First-principles data

[HSE06 hybrid DFT] Cs3RbPt2Cl12 (P-4m2), under +2.25% shear between [001] and [100]: computed band gap = 3.42 eV
[WC] Cs4BiTaCl12 (R-3m), -1% equibiaxial strain in (0001): computed band gap = 1.01 eV
[HSE06@PBE] Cs2SnI6 (Fm-3m), +2% uniaxial strain along [111], other dimensions held: computed band gap = 1.02 eV
[DFT (PBEsol)] low-temperature 2H-barium manganese trioxide, ε_[0001] = +0.5%, uniaxial: computed band gap = 0.17 eV